First-principles data

RPBE run on coincidence interface of Cu(111) with Si-terminated 3C-SiC(111), 13:9 supercell match, relative rotation 13.9°, with the strain (-1.4% and -1.4%) applied to SiC (remark: the same calculation in r2SCAN missed its lab check; an idealized interface; its electronic or magnetic state is unsure) finished: work of adhesion of the interface = 2.64 J/m^2
PBEsol run on the fcc Rh(111) / 1 atomic plane of bcc Ta(110) / fcc Rh(111) junction, listed from the bottom up, matched at 11:9:11 surface cells, strained by up to 0.4%, each crystal's close-packed rows turned from the last one's by 5° then 5°, the two leads twinned (remark: the same calculation in r2SCAN missed its lab check; an idealized interface) finished: interfacial adhesion energy between the Ta and the upper Rh = 6.09 J/m^2
r2SCAN run on rock-salt ZrN(001) / bcc Mo(110) junction, bottom layer named first, 4:6 surface-cell coincidence, residual strain ≤ 1.5%, close-packed rows at 11° to those of the preceding crystal (remark: this method missed its lab check; an idealized interface) finished: Wad (Mo on ZrN) = 2.43 J/m^2
PBEsol run on Al-terminated θ-CuAl2(110) / 2 atomic planes of rock-salt TiN(001) / Al-terminated θ-CuAl2(110) junction, stack listed bottom to top, 5:12:5 surface unit cells, maximum strain 2.8%, twist between close-packed rows of successive crystals 16° then 16° (remark: the same calculation in r2SCAN missed its lab check; an idealized interface) finished: Wa, TiN/overlying CuAl2 interface = 1.24 J/m^2
r2SCAN run on the coincidence interface of B20 CoSi(001) with Ta-terminated WC-type TaN(0001), matched at 8:21 surface cells, rotated by 0°, TaN strained by -0.5% and -1.5% (remark: this method missed its lab check; an idealized interface; the interface was relaxed in a higher electronic state; its electronic or magnetic state is unsure) finished: work of adhesion of the interface = 4.14 J/m^2
r2SCAN run on bcc Ta(110) / bcc Mo(110) junction, layers bottom-up, max. strain 2.4%, close-packed directions parallel (remark: this method missed its lab check; an idealized interface) finished: adhesion work of Mo atop Ta = 6.04 J/m^2
PBEsol run on rock-salt TaC(001) / hcp Ru(0001) junction, bottom layer named first, 3:5 surface-cell coincidence, residual strain ≤ 2.5%, close-packed rows at 14° to those of the preceding crystal (remark: the same calculation in r2SCAN missed its lab check; an idealized interface) finished: Wad (Ru on TaC) = 3.48 J/m^2
r2SCAN run on bcc Mo(110) / L12 Al3Lu(111) junction, bottom → top, 18:4 surface cells, ε_max = 2.3%, close-packed rows ∥ (remark: this method missed its lab check; an idealized interface) finished: work of adhesion between lower Mo and upper Al3Lu = 3.71 J/m^2
r2SCAN run on W/Mo(7 ML)/W heterostructure with all layers bcc (110), layers bottom-up, max. strain 0.4%, close-packed directions parallel (remark: this method missed its lab check; an idealized interface) finished: interfacial adhesion energy between the Mo and the upper W = 6.60 J/m^2
r2SCAN run on the coincidence interface of tetragonal MoSi2(110) with Ta-terminated WC-type TaN(0001), matched at 4:9 surface cells, rotated by 0.1°, TaN strained by 2.8% and 2.5% (remark: this method missed its lab check; an idealized interface) finished: work of adhesion of the interface = 4.58 J/m^2
r2SCAN run on coincidence interface of Cu(111) with Ta-terminated WC-type TaN(0001), 4:3 supercell match, relative rotation 30°, with the strain (-0.6% and -0.6%) applied to TaN (remark: this method missed its lab check; an idealized interface) finished: work of adhesion of the interface = 3.86 J/m^2
r2SCAN run on coincidence interface of CoAl(110) with Si-terminated 3C-SiC(111), 8:11 supercell match, relative rotation 12.4°, with the strain (3.1% and -3.3%) applied to SiC (remark: this method missed its lab check; an idealized interface; the interface was relaxed in a higher electronic state; its electronic or magnetic state is unsure) finished: work of adhesion of the interface = 3.33 J/m^2
r2SCAN run on fcc Cu(111) / D022 Al3Hf(112) junction, bottom layer named first, 15:3 surface-cell coincidence, residual strain ≤ 3%, close-packed rows at 11° to those of the preceding crystal (remark: this method missed its lab check; an idealized interface) finished: work of adhesion between lower Cu and upper Al3Hf = 2.81 J/m^2
r2SCAN run on the C54 TiSi2(001) / 4 atomic planes of hcp Ti(0001) / C54 TiSi2(001) junction, listed from the bottom up, matched at 7:19:7 surface cells, strained by up to 1.2%, each crystal's close-packed rows turned from the last one's by 11° then 11°, with a the shortest axis and c the longest (remark: this method missed its lab check; an idealized interface; a lower structure may exist) finished: work of adhesion per unit area between titanium and the upper TiSi2 crystal = 3.73 J/m^2
PBEsol run on Ru(hcp)(0001) / TiN(NaCl-type)(111), 7 atomic planes, Ti-terminated / Ru(hcp)(0001), stack listed bottom to top, 9:7:9 surface unit cells, maximum strain 1.6%, twist between close-packed rows of successive crystals 19° then 19° (remark: the same calculation in r2SCAN missed its lab check; an idealized interface) finished: adhesion energy between the TiN and the upper Ru = 5.26 J/m^2
rev-vdW-DF2 run on Cu(111) under a methylated silica monolayer that faces it with 4 methyl groups per Si8O12 cell, a model of a low-k dielectric (remark: not checked against measurements; an idealized interface) finished: work of adhesion of the interface = 0.138 J/m^2
PBEsol run on Ru(hcp)/Mo(bcc) interface in the (0001)/(110) orientation, min. energy of 3 small samples, bottom → top, 15:14 in-plane cells, strain ε_max = 1.4%, twist θ = 11° between close-packed rows, ~25 at.% randomly swapped between the two interface planes (remark: the same calculation in r2SCAN missed its lab check; the mixing is imposed, and needn't be stable) finished: work of adhesion (W_adh) between the lower ruthenium and upper molybdenum slabs, including the energy to unmix the interface = 5.21 J/m^2
PBEsol run on the bcc Mo(110) / D513 Cu2Al3(11-20) junction, listed from the bottom up, matched at 11:2 surface cells, strained by up to 2.3%, each crystal's close-packed rows turned from the last one's by 9° (remark: the same calculation in r2SCAN missed its lab check; an idealized interface; a lower structure may exist) finished: work of adhesion between lower Mo and upper Cu2Al3 = 3.53 J/m^2
r2SCAN run on CsCl-type NiAl(110) / C11b MoSi2(110) junction, bottom layer named first, 8:5 surface-cell coincidence, residual strain ≤ 1.7%, close-packed rows at 24° to those of the preceding crystal (remark: this method missed its lab check; an idealized interface) finished: work of adhesion between NiAl (bottom) and MoSi2 (top) = 3.01 J/m^2
PBEsol run on bcc W(110) / 4 atomic planes of bcc Ta(110) / hcp Ru(0001) junction, stack listed bottom to top, 5:5:6 surface unit cells, maximum strain 2.7%, twist between close-packed rows of successive crystals 0° then 19° (remark: the same calculation in r2SCAN missed its lab check; an idealized interface) finished: work of adhesion (between the lower W and the Ta) = 6.57 J/m², interfacial adhesion energy between the Ta and the upper Ru = 5.29 J/m^2
r2SCAN run on the fcc Cu(111) / hcp Ru(0001) junction, the lowest in energy of 3 small samples, listed from the bottom up, matched at 13:12 surface cells, strained by up to 1.4%, each crystal's close-packed rows turned from the last one's by 16°, with about 50% of the atoms exchanged at random between the two interfacial planes (remark: this method missed its lab check; the mixing is imposed, and needn't be stable) finished: work of adhesion (W_adh) between the lower copper and upper ruthenium slabs, including the energy to unmix the interface = 2.51 J/m^2
PBEsol run on fcc Cu(111) / 1 atomic plane of bcc Mo(110) / fcc Cu(111) junction, stack listed bottom to top, 10:8:10 surface unit cells, maximum strain 1.1%, twist between close-packed rows of successive crystals 6° then 6°, leads aligned (remark: the same calculation in r2SCAN missed its lab check; an idealized interface) finished: interfacial adhesion energy between the Mo and the upper Cu = 4.08 J/m^2
PBEsol run on fcc Ir(111) / D022 Al3Nb(112) junction, bottom layer named first, 13:3 surface-cell coincidence, residual strain ≤ 2.2%, close-packed rows at 21° to those of the preceding crystal (remark: the same calculation in r2SCAN missed its lab check; an idealized interface) finished: work of adhesion between lower Ir and upper Al3Nb = 4.46 J/m^2
r2SCAN run on Al-terminated θ-CuAl2(110) / C54 TiSi2(001) junction, listed from the bottom up, strained by up to 1.4%, each crystal's close-packed rows turned from the last one's by 1°, with a the shortest axis and c the longest (remark: this method missed its lab check; an idealized interface; it has moments that may be an artifact; a lower structure may exist) finished: work of adhesion between CuAl2 (bottom) and TiSi2 (top) = 2.58 J/m^2